Within PBEsol on HSE06 geometries, W on Ga's site in zinc-blende GaAs in F-43m (charge +1, spin 1, about Td symmetry, nucleus: As with 4 Ga at 2.45 to 2.46 Å, 6.18 Å from the atom with the most spin, mean of 12 alike) is found to have a C$_{Q}$(⁷⁵As) of 11.8 MHz and a local spin population from Voronoi analysis of 0.004 electrons.